Simulation summary

At the r2SCAN+rVV10 level, hexagonal wurtzite Al$_{0.67}$Sc$_{0.33}$N with a cation-site Si fraction of 8.33% and an anion-site C fraction of 8.33% (stress-free, one quasi-random Al28Sc16Si4C4N44 cell, lowest unconstrained path found for polarization reversal in 48 formula units) shows a V‡ per cation site of 23.15 Å³, a transition-state c/a ratio of 1.531 and a calculated VBM–CBM gap (at the transition state) of 2.48 eV. At the r2SCAN+rVV10 level, (Mg, Hf)-codoped w-AlN with Mg on 16.7% and Hf on 16.7% of cation sites ((0001) film at +3% biaxial strain, one quasi-random Al32Mg8Hf8N48 cell, uniform polarization reversal through the layered hexagonal structure) shows a V‡ per cation site of 21.04 Å³, a transition-state c/a ratio of 1.312 and a calculated VBM–CBM gap (at the transition state) of 1.33 eV. At the r2SCAN+rVV10 level, La,F-codoped polar orthorhombic ZrO$_2$ (Pca2₁) with La on 6.25% of cation sites and F on 3.12% of anion sites (stress-free, one quasi-random Zr30La2O62F2 cell, uniform polarization reversal with oxygen crossing the cation planes, through Pbcm) shows a V‡ per cation site of 34.01 Å³ and a calculated VBM–CBM gap (at the transition state) of 4.41 eV. At the r2SCAN+rVV10 level, antipolar orthorhombic (Pbca) Hf0.5Zr0.5O2 with Y on 6.25% of the cation sites and P on 6.25% of the cation sites (stress-free, one quasi-random Hf14Zr14Y2P2O64 cell) shows a V/N$_{cation}$ of 33.78 Å³. At the r2SCAN+rVV10 level, zinc-blende-type Al$_{0.75}$Sc$_{0.25}$N alloyed with Mg and Hf at cation fractions of 8.33% and 8.33%, respectively (stress-free, one quasi-random Al28Sc12Hf4Mg4N48 cell) shows a V/N$_{cation}$ of 23.77 Å³. At the r2SCAN+rVV10 level, rock salt AlN with Be on 25% of the cation sites and Sn on 25% of the cation sites (stress-free, one quasi-random Al24Be12Sn12N48 cell) shows a V/N$_{cation}$ of 18.70 Å³. At the r2SCAN+rVV10 level, antipolar o-ZrO$_2$ (Pbca) with 12.5% Tm cation substitution compensated by 3.12% vacancies on the O sublattice (stress-free, one quasi-random Zr28Tm4O62 cell) shows a V/N$_{cation}$ of 34.28 Å³. According to r2SCAN+rVV10, antipolar orthorhombic (Pbca) Hf0.5Zr0.5O2 with La on 6.25% of the cation sites and H on 3.12% of the anion sites (stress-free, one quasi-random Hf15Zr15La2O62H2 cell) has a V/N$_{cation}$ of 33.86 Å³. According to r2SCAN+rVV10, the polar Pca2₁ phase of ZrO$_2$ with 6.25 cat.% Sr and 6.25 cat.% W (stress-free, one quasi-random Zr28Sr2W2O64 cell) has a V/N$_{cation}$ of 34.39 Å³ and a d$_{polar}$, anion average, referenced to fluorite sites of 0.275 Å. At the r2SCAN+rVV10 level, cubic rocksalt (B1) GaN with 8.33% iron substitution on the cation sublattice (stress-free, one quasi-random Ga44Fe4N48 cell) (remark: an electronic state is unsure) shows a V/N$_{cation}$ of 18.72 Å³ and a M$_{tot}$ per cell (spin only, FM start) of 20 μB. According to r2SCAN+rVV10, (Sr, Ge)-codoped w-AlN with Sr on 4.17% and Ge on 4.17% of cation sites (stress-free, one quasi-random Al44Sr2Ge2N48 cell, uniform polarization reversal through the layered hexagonal structure) has a V‡ per cation site of 20.30 Å³, a transition-state c/a ratio of 1.282 and a calculated VBM–CBM gap (at the transition state) of 2.83 eV. According to r2SCAN+rVV10, polar orthorhombic (Pca21) HfO2 with N on 3.12% of the anion sites and compensating vacancies on 1.56% of the O sites ((111) film at -2% biaxial strain, Hf32O61N2 cell, lowest unconstrained path found for polarization reversal in 32 formula units) has a V‡ per cation site of 32.66 Å³ and a calculated VBM–CBM gap (at the transition state) of 3.71 eV. At the r2SCAN+rVV10 level, layered hexagonal (held flat) AlN with Ga on 4.17% of the cation sites and Y on 4.17% of the cation sites (stress-free, one quasi-random Al44Ga2Y2N48 cell) shows a V/N$_{cation}$ of 20.10 Å³ and a unit-cell c/a ratio of 1.266. At the r2SCAN+rVV10 level, zincblende Zn$_{0.67}$Mg$_{0.33}$O with 4.17% La and 2.08% charge-compensating vacancies on the cation sublattice (stress-free, one quasi-random Zn29Mg16La2O48 cell) shows a V/N$_{cation}$ of 23.88 Å³. At the r2SCAN+rVV10 level, HfO$_2$:La (Pca2₁, 6.25% cation-site substitution, 1.56% of O sites vacant for charge balance) ((111) film at +2% biaxial strain, one quasi-random Hf30La2O63 cell, uniform polarization reversal with oxygen crossing the cation planes, through Pbcm) shows a V‡ per cation site of 33.98 Å³ and a calculated VBM–CBM gap (at the transition state) of 4.03 eV. At the r2SCAN+rVV10 level, polar orthorhombic (Pca21) Hf0.5Zr0.5O2 with Sc on 12.5% of the cation sites and compensating vacancies on 3.12% of the O sites ((001) film at 0% biaxial strain, one quasi-random Hf14Zr14Sc4O62 cell, uniform polarization reversal with the polar and spacer layers swapping roles) shows a V‡ per cation site of 33.43 Å³ and a calculated VBM–CBM gap (at the transition state) of 4.28 eV. At the r2SCAN+rVV10 level, the polar Pca2₁ phase of ZrO$_2$ with 6.25 cat.% Ge and 6.25 cat.% Ce (stress-free, one quasi-random Zr28Ge2Ce2O64 cell) shows a V/N$_{cation}$ of 34.33 Å³ and a d$_{polar}$, anion average, referenced to fluorite sites of 0.217 Å. At the r2SCAN+rVV10 level, zinc blende ZnO with Na on 25% of the cation sites and In on 25% of the cation sites (stress-free, one quasi-random Zn24Na12In12O48 cell) shows a V/N$_{cation}$ of 26.83 Å³. At the r2SCAN+rVV10 level, polar orthorhombic Hf$_{0.5}$Zr$_{0.5}$O$_2$ (Pca2₁) with N on 3.12% of anion sites, charge-compensated by vacancies on 1.56% of O sites ((001) film at -2% biaxial strain, one quasi-random Hf16Zr16O61N2 cell, uniform polarization reversal with oxygen crossing the cation planes, through Pbcm) shows a V‡ per cation site of 32.61 Å³ and a calculated VBM–CBM gap (at the transition state) of 3.31 eV. According to r2SCAN+rVV10, the polar Pca2₁ phase of ZrO$_2$ with 3.12 cat.% Ga and 3.12 cat.% V (stress-free, one quasi-random Zr30GaVO64 cell, lowest unconstrained path found for polarization reversal in 32 formula units) has a V‡ per cation site of 33.91 Å³ and a calculated VBM–CBM gap (at the transition state) of 2.43 eV. According to r2SCAN+rVV10, Al$_{0.75}$Sc$_{0.25}$N in the flat-layer P6_3/mmc-type hexagonal structure (planarity imposed), with Mg on 8.33% and Si on 8.33% of cation sites (stress-free, one quasi-random Al28Sc12Si4Mg4N48 cell) has a V/N$_{cation}$ of 21.29 Å³ and a unit-cell c/a ratio of 1.250. According to r2SCAN+rVV10, ZrO$_2$:Er (Pca2₁, 6.25% cation-site substitution, 1.56% of O sites vacant for charge balance) ((001) film at -2% biaxial strain, one quasi-random Zr30Er2O63 cell, uniform polarization reversal with oxygen crossing the cation planes, through Pbcm) (remark: 4f levels left out) has a V‡ per cation site of 32.99 Å³ and a calculated VBM–CBM gap (at the transition state) of 3.32 eV. According to r2SCAN+rVV10, HfO$_2$:Y (Pca2₁, 6.25% cation-site substitution, 1.56% of O sites vacant for charge balance) ((111) film at -1% biaxial strain, one quasi-random Hf30Y2O63 cell, lowest unconstrained path found for polarization reversal in 32 formula units) has a V‡ per cation site of 33.74 Å³ and a calculated VBM–CBM gap (at the transition state) of 4.18 eV. According to r2SCAN+rVV10, t-Hf$_{0.5}$Zr$_{0.5}$O$_2$:Eu (P42/nmc) with 12.5% Eu on the cation sublattice and 3.12% charge-compensating V_O on the O sublattice (stress-free, one quasi-random Hf14Zr14Eu4O62 cell) (remark: the tetragonal cell is distorted, and is tetragonal only on average; nearer to cubic than to tetragonal) has a V/N$_{cation}$ of 33.91 Å³. At the r2SCAN+rVV10 level, Hf$_{0.5}$Zr$_{0.5}$O$_2$:Sr (Pca2₁, 6.25% cation-site substitution, 3.12% of O sites vacant for charge balance) (clamped to the polar phase's (001) plane at 0% biaxial strain, in its own lowest orientation, one quasi-random Hf15Zr15Sr2O62 cell) shows a V/N$_{cation}$ of 34.02 Å³ and a mean in-plane stress (tensile positive) of 0.1 GPa. At the r2SCAN+rVV10 level, (Ca, Zr)-codoped w-AlN with Ca on 8.33% and Zr on 8.33% of cation sites ((0001) film at +1% biaxial strain, one quasi-random Al40Ca4Zr4N48 cell, uniform polarization reversal through the layered hexagonal structure) shows a V‡ per cation site of 20.45 Å³, a transition-state c/a ratio of 1.391 and a calculated VBM–CBM gap (at the transition state) of 1.89 eV. At the r2SCAN+rVV10 level, polar orthorhombic (Pca21) ZrO2 with La on 6.25% of the cation sites and compensating vacancies on 1.56% of the O sites (clamped to the polar phase's (001) plane at -3% biaxial strain, in its own lowest orientation, one quasi-random Zr30La2O63 cell) shows a V/N$_{cation}$ of 33.99 Å³ and a mean in-plane stress (tensile positive) of -4.9 GPa. At the r2SCAN+rVV10 level, the polar Pca2₁ phase of ZrO$_2$ with 3.12 cat.% Ca and 3.12 cat.% W (stress-free, one quasi-random Zr30CaWO64 cell, uniform polarization reversal with the polar and spacer layers swapping roles) shows a V‡ per cation site of 34.14 Å³ and a calculated VBM–CBM gap (at the transition state) of 3.16 eV. At the r2SCAN+rVV10 level, sphalerite-type ZnS with Cd occupying 33.3% of the cation sublattice (stress-free, one quasi-random Zn32Cd16S48 cell) shows a V/N$_{cation}$ of 42.16 Å³. At the r2SCAN+rVV10 level, (Zn, Ti)-codoped w-AlN with Zn on 16.7% and Ti on 16.7% of cation sites ((0001) film at -3% biaxial strain, one quasi-random Al32Zn8Ti8N48 cell, uniform polarization reversal through the layered hexagonal structure) shows a V‡ per cation site of 19.43 Å³, a transition-state c/a ratio of 1.553 and a calculated VBM–CBM gap (at the transition state) of 1.10 eV. According to r2SCAN+rVV10, tetragonal P42/nmc Hf$_{0.5}$Zr$_{0.5}$O$_2$ with Ca and W substituting 3.12% and 3.12% of the cations, respectively (stress-free, one quasi-random Hf15Zr15CaWO64 cell) has a V/N$_{cation}$ of 33.44 Å³. According to r2SCAN+rVV10, the polar Pca2₁ phase of Hf$_{0.5}$Zr$_{0.5}$O$_2$ with 6.25 cat.% Mg and 6.25 cat.% W (stress-free, one quasi-random Hf14Zr14Mg2W2O64 cell, uniform polarization reversal with oxygen crossing the cation planes, through Pbcm) has a V‡ per cation site of 32.44 Å³ and a calculated VBM–CBM gap (at the transition state) of 2.78 eV.